DFT results

We ran HSE06, of the electrons alone, at long wavelengths on NaTa3O8 in No. 14 and found that its optical birefringence is 0.060 and its optical refractive index is 2.055.

When wurtzite-stannite Cu2CdSiS4 is calculated with HSE06, of the electrons alone, at long wavelengths, the optical birefringence is 0.045 and the optical refractive index is 2.417.

In the lab, BeTe (F-43m) shows a refractive index of 2.65 (at 589 nm). We ran HSE06, of the electrons alone, at long wavelengths on BeTe in No. 216 and found that its optical birefringence is 0.000 and its optical refractive index is 2.609.

We ran HSE06, of the electrons alone, at long wavelengths on LaAuO2 in No. 194 and found that its optical birefringence is 0.027 and its optical refractive index is 2.092.

When Sc2MoO6 in No. 136 is calculated with r²SCANh, of the electrons alone, at long wavelengths, the optical birefringence is 0.087 and the optical refractive index is 2.281.

We ran r²SCANh, of the electrons alone, at long wavelengths on ordered Sr0.5Ca0.5O2 in No. 12 and found that its optical birefringence is 0.076 and its optical refractive index is 1.745.

We ran HSE06, on the structure from r²SCAN+U, of the electrons alone, at long wavelengths on YWO4 in Cmmm and found that its optical birefringence is 0.283 and its optical refractive index is 2.114.

We ran PBE0, of the electrons alone, at long wavelengths on BaCaDy4O8 in Pmc21 and found that its optical birefringence is 0.035 and its optical refractive index is 1.943.

When zircon-type CaCrO4 is calculated with r²SCAN+U, of the electrons alone, at long wavelengths, the optical birefringence is 0.104 and the optical refractive index is 1.848.

We ran r²SCAN, of the electrons alone, at long wavelengths on ordered Mg0.75Cd0.25Te in No. 215 and found that its optical birefringence is 0.000 and its optical refractive index is 2.343.

When Sc2TeO6 in No. 150 is calculated with r²SCAN, of the electrons alone, at long wavelengths, the optical birefringence is 0.056 and the optical refractive index is 2.015.

When Ba3Al2P4 in Pnma is calculated with HSEsol, of the electrons alone, at long wavelengths, the optical birefringence is 0.087 and the optical refractive index is 2.781.

We ran r²SCANh, of the electrons alone, at long wavelengths on SiSe in No. 36 and found that its optical birefringence is 0.542 and its optical refractive index is 2.543.

When TeO3 in R-3c is calculated with HSE06, of the electrons alone, at long wavelengths, the optical birefringence is 0.071 and the optical refractive index is 2.033.

When MgBeGe2P4 in No. 82 is calculated with B3LYP, of the electrons alone, at long wavelengths, the optical birefringence is 0.068 and the optical refractive index is 2.953.

Measurements on Li2SiO3 (Cmc21) find a refractive index of 1.584 (at 589 nm, least principal value). We ran HSE06, of the electrons alone, at long wavelengths on Li2SiO3 in No. 36 and found that its optical birefringence is 0.022 and its optical refractive index is 1.584.